1. Y2Si2O7 (No. 227): MACE-MPA-0 (machine-learned potential) formation energy -3.22 eV/atom
2. CdPbSe2 (P4/mmm): vdW-DF2 formation energy -0.59 eV/atom
3. NbRbTe2 (No. 187): PET-OMat-S (machine-learned potential) formation energy -0.62 eV/atom
4. Al6Zn2Ru (No. 189): HSE formation energy -0.23 eV/atom
5. IrYPO (No. 129): rMS-RPBEl (remark: doubtful: it includes the strain energy of another functional's geometry) formation energy -1.91 eV/atom
6. Ti6PtIn (Pm-3): MS-B86bl formation energy -0.42 eV/atom
7. AgSr2LiO4 (No. 123): r2SCAN+rVV10 formation energy -2.06 eV/atom
8. GaMoNbTi (No. 99): PET-OMat-S (machine-learned potential) formation energy -0.30 eV/atom
9. TaAgS3 (No. 63): PET-OMat-S (machine-learned potential) formation energy -0.65 eV/atom
10. Ga3AuSr (No. 107): SCAN formation energy -0.67 eV/atom
11. ZnMnGe (No. 129): r2SCAN-L (remark: not the ground state; doubtful: it includes the strain energy of another functional's geometry) formation energy -0.08 eV/atom
12. In4ZnP4S (No. 160): r2SCAN+rVV10 formation energy -0.45 eV/atom
13. Sb8Te5S7 (No. 6): PET-OMat-S+D3(BJ) (machine-learned potential) formation energy -0.22 eV/atom
14. AlLiNa2I4 (No. 139): r²SCAN formation energy -1.16 eV/atom
15. InTa3C (No. 63): vdW-DF (remark: doubtful: it includes the strain energy of another functional's geometry) formation energy -0.17 eV/atom
16. V3Si (No. 123): HSE formation energy -0.42 eV/atom; vs measured: V3Si (cubic, Pm-3n): formation enthalpy = -154.9 kJ/mol